Task: estimate the LAK result for PtNiGe2 [Pm] (+2.4% biaxial strain in the (100) plane).
Answer: electronic DOS in a window of about ±0.4 eV centered on the Fermi energy 0.283 states/eV per atom

Q: What does GGA-PBEsol give for LaFe2Ga [P6_3/mmc] (spins alternating (11-20) planes)?
A: The electronic DOS in a window of about ±0.4 eV centered on the Fermi energy is 1.194 states/eV per atom, the largest local magnetic moment (spin contribution) is 0.629 μ_B and the relative energy vs. the run started from ferromagnetic order is 65.88 meV per Fe atom.

Q: What does LDA give for Fe8Au [Immm] (no spin) (remark: doubtful: the cells may differ in a second way, such as a distortion that only some of them made, so their differences needn't come from the stated change)?
A: The electronic DOS in a window of about ±0.4 eV centered on the Fermi energy is 1.514 states/eV per atom.

Task: estimate the WC result for Hf4CoP [P4/mcc].
Answer: electronic DOS in a window of about ±0.4 eV centered on the Fermi energy 0.892 states/eV per atom

Task: estimate the LDA result for CrAu3 [Pm-3m] (spins 120° spiral).
Answer: electronic DOS in a window of about ±0.4 eV centered on the Fermi energy 0.488 states/eV per atom, largest local magnetic moment (spin contribution) 3.555 μ_B and magnetic energy difference ΔE vs. the FM-start calculation 29.03 meV per Cr atom

Q: What does BEEF-vdW give for Hf3CdC2 [P6_3/mmc]?
A: The electronic DOS in a window of about ±0.4 eV centered on the Fermi energy is 0.399 states/eV per atom.

Task: estimate the GGA-PBEsol result for MnCuCo4Sn2 [P4/mmm].
Answer: electronic DOS in a window of about ±0.4 eV centered on the Fermi energy 0.982 states/eV per atom, DOS spin polarization near EF -18.60 % and largest local magnetic moment (spin contribution) 3.019 μ_B

Task: estimate the GGA-PBEsol result for Nb3VAs4Te4 [C2] (at 6 GPa).
Answer: electronic DOS in a window of about ±0.4 eV centered on the Fermi energy 0.732 states/eV per atom and largest local magnetic moment (spin contribution) 0.000 μ_B

Task: estimate the r²SCAN result for ScMnH5 [C2/c] (remark: doubtful).
Answer: electronic DOS in a window of about ±0.4 eV centered on the Fermi energy 0.260 states/eV per atom

Task: estimate the MGGAC result for Pd4CdO8 [R-3m].
Answer: electronic DOS in a window of about ±0.4 eV centered on the Fermi energy 0.633 states/eV per atom

Q: What does r²SCAN give for LaCuNb2O7Br [P4/mmm]?
A: The electronic DOS in a window of about ±0.4 eV centered on the Fermi energy is 0.184 states/eV per atom.

Q: What does r²SCAN give for HfPd6Ge6 [P6/mmm]?
A: The electronic DOS in a window of about ±0.4 eV centered on the Fermi energy is 0.465 states/eV per atom.

Q: What does rev-vdW-DF2 give for ordered GeS1.25Te0.75 [P3m1]?
A: The electronic DOS in a window of about ±0.4 eV centered on the Fermi energy is 0.388 states/eV per atom.

Q: What does HSE06 give for NaBa3Ta2O9 [P-3m1]?
A: The electronic DOS in a window of about ±0.4 eV centered on the Fermi energy is 0.500 states/eV per atom.

Task: estimate the r²SCAN result for Mo2Ti2S3Te5 [P3m1].
Answer: electronic DOS in a window of about ±0.4 eV centered on the Fermi energy 0.372 states/eV per atom

Task: estimate the GGA-PBEsol result for MnRu2Ga [R-3m] (+0.75% biaxial strain in the (10-10) plane).
Answer: electronic DOS in a window of about ±0.4 eV centered on the Fermi energy 0.478 states/eV per atom, largest local magnetic moment (spin contribution) 2.548 μ_B, E_strain 2.193 meV/atom and avg. in-plane stress (+ = tension) 3.547 GPa

Q: What does HSE06 give for NbMoO5 [Pmma]?
A: The electronic DOS in a window of about ±0.4 eV centered on the Fermi energy is 0.219 states/eV per atom.

Q: What does GGA-PBEsol give for Hf3Co6B3Si2Ge [Fmm2] (-2.25% biaxial strain in the (001) plane, other dimensions held)?
A: The electronic DOS in a window of about ±0.4 eV centered on the Fermi energy is 0.504 states/eV per atom, the E_strain is 20.84 meV/atom and the avg. in-plane stress (+ = tension) is -13.56 GPa.

Q: What does LDA give for NbW4CrN6 [P-6m2] (no spin)?
A: The electronic DOS in a window of about ±0.4 eV centered on the Fermi energy is 0.588 states/eV per atom.

Task: estimate the r²SCAN result for Sc3FeS6 [R-3] (no spin).
Answer: electronic DOS in a window of about ±0.4 eV centered on the Fermi energy 0.679 states/eV per atom

Task: estimate the GGA-PBEsol result for NbMoW2Ru4Co8 [I4mm] (at 2.5 GPa).
Answer: electronic DOS in a window of about ±0.4 eV centered on the Fermi energy 0.883 states/eV per atom

Task: estimate the HSE06 result for ordered SnS0.6Se1.2Te0.2 [P3m1] (on the lattice of Pt5S3Se6Te).
Answer: electronic DOS in a window of about ±0.4 eV centered on the Fermi energy 0.198 states/eV per atom

Q: What does GGA-PBEsol give for Cu3AgPb2Te6 [P1] (+3% uniaxial strain along [001])?
A: The electronic DOS in a window of about ±0.4 eV centered on the Fermi energy is 0.541 states/eV per atom, the E_strain is 3.145 meV/atom and the tension-positive uniaxial stress is 1.039 GPa.

Task: estimate the r²SCAN result for Ti3MoSi4C8 [R3m] (at 1.5 GPa).
Answer: electronic DOS in a window of about ±0.4 eV centered on the Fermi energy 0.218 states/eV per atom